crystal & symmetry & system & functional & remark & result \\
\hline
CoPtNi3Al3 & Amm2 & +1.5% biaxial strain in the (010) plane, other dimensions held & BEEF-vdW & - & DOS near E_F (about ±0.2 eV) 0.637 states/eV per atom \\
CoNi3Cu2 & P3m1 & +1.2% uniaxial strain along [11-20] & mBEEF & - & DOS near E_F (about ±0.2 eV) 0.829 states/eV per atom; spin polarisation in the vicinity of the Fermi level -64.35 %; largest atomic spin magnetic moment 1.894 μ_B \\
CdSnS & Cmcm & at 1 GPa & r2SCAN+rVV10 & - & cell volume per atom 23.6 Å³/atom \\
orthorhombic copper(II) chromate & Cmcm & -0.8% uniaxial strain along [100] & PBEsol & doubtful: this method may have relaxed the cell to another structure than the given one & cell volume per atom 11.5 Å³/atom \\